Computed values

The (010) surface of Zr2Ru3PdSi3 (space group Amm2) (10.9 Å film) was studied in DFT-HSE06, where its calculated bandgap energy equals 0.00 eV.

the tetragonal Y4N3(100) surface (space group No. 139) (4.9 Å film) was studied in DFT-r2SCAN, where its electron work function equals 2.37 eV.

orthorhombic Hf2MgO5 (space group No. 63) was studied in SevenNet-0 (machine-learned potential), where its average volume per atom equals 13.5 Å^3/atom.

A W substitutional on Hf in tetragonal HfO2 (space group No. 137) (25% W) was studied in DFT-HSE06, where its length of lattice vector a equals 3.556 Å, its length of lattice vector c equals 5.091 Å and its atomic volume change ΔΩ/Ω_0 equals -2.942 %.

orthorhombic Au8Sc3Hf3 (space group No. 38) was studied in OFR2, where its electronic density of states near the Fermi level (within about 0.4 eV) equals 0.696 states/eV per atom.

tetragonal Cu2Ag5 (space group No. 139) was studied in PET-MAD-S 1.6 (machine-learned potential), where its heat of formation equals 0.05 eV/atom.

Within DFT-r2SCAN, a neutral Ru-on-Ge antisite (site 1 of 2) in BaLaRu2Ge2 (space group P4mm) (24-atom cell) is found to have a mean radial displacement of the defect's first coordination shell (positive outward) of -0.007 Å and a maximum change in position of a host atom of 0.187 Å.

Within DFT-r2SCAN, Nb2MnPd (space group P4/mmm) is found to have a length of lattice vector a of 2.908 Å and a length of lattice vector c of 7.250 Å.

Within r²SCAN+rVV10, Mn substituting for Pd in PdIn (space group Pm-3m) (1 in 16) is found to have an electronic density of states near the Fermi level (within about 0.4 eV) of 0.352 states/eV per atom, an electron spin polarization in an energy window around E_F of -10.94 % and a largest atomic spin magnetic moment of 3.940 μB.

Within DFT-r2SCAN, a Cu substitutional on Mn (8-fold site) in tetragonal Al4Mn3 (space group No. 139) (1 in 15) (remark: doubtful: the cells may be in different spin or electronic states, so their differences needn't come from the stated change) is found to have an electronic density of states near the Fermi level (within about 0.4 eV) of 0.507 states/eV per atom, an electron spin polarization in an energy window around E_F of -37.56 % and a net spin magnetization integrated over the cell of 42.58 μB.

Within DFT-HSE06, the monoclinic AgFeKF6(100) surface (space group No. 5) (11.8 Å film) is found to have a largest atomic spin magnetic moment of 4.195 μB.

Within HISS, the hexagonal NiTiSi(10-10) surface (space group No. 189) (15.7 Å film) is found to have an electron work function of 3.46 eV.